Simulation summary

gas-phase dissociative electron attachment e⁻ + EtCOOH → C2H5 + HOCO⁻, parent molecule: propionic acid by CCSD(T)//ωB97X-D3(BJ) (remark: not checked against measurements) -> thermochemical threshold at 0 K 2.51 eV
elementary step cyclo[C(CHCH3)CHCHCHCH]* → cyclo[C(CHCH2)CHCHCHCH]* + H* on the Mo(110) surface by rev-vdW-DF2 (remark: not checked against measurements) -> surface reaction energy ΔE, each adsorbate in its own cell -0.79 eV